- gaseous IrHF5: PBE0-D3(BJ) energy of the BS doublet above the quartet 50.0 kJ/mol
- gaseous TiBr: ωB97M(2)//PBE0-D3(BJ) energy of the BS doublet above the quartet 32.5 kJ/mol
- gaseous Mo(acac)3, acac: acetylacetonato: ωB97M-V//PBE0-D3(BJ) energy of the BS doublet above the quartet 63.3 kJ/mol
- gaseous RhF4: ωB97M(2)//PBE0-D3(BJ) energy of the broken-symmetry doublet relative to the quartet 57.7 kJ/mol
- gaseous TiH: r²SCAN-D4//PBE0-D3(BJ) energy of the BS doublet above the quartet 56.8 kJ/mol
- gaseous TiCl: PBE0-D3(BJ) energy of the BS doublet above the quartet 53.8 kJ/mol
- gaseous TaF2: ωB97M(2)//PBE0-D3(BJ) (remark: a ground state's spin is unsure) energy of the BS doublet above the quartet 17.1 kJ/mol
- gaseous MoOCl: ωB97M(2)//PBE0-D3(BJ) energy of the broken-symmetry doublet relative to the quartet 48.1 kJ/mol